Simulation summary

We ran r2SCAN+rVV10 on butanoic acid adsorbed on non-crystalline HfO2 with 6.7 surface OH groups per square nanometer (1.19 nm² of surface per supercell) (remark: one patch of a glass that a learned potential made) and found that its shortest distance from the molecule's O to the surface's Hf is 2.34 Å, its shortest distance from the molecule's H to the surface's O is 1.56 Å, its elongation of the molecule's most stretched O-H bond on adsorption is 6 % and its net Bader charge of the adsorbed molecule is -0.04 e.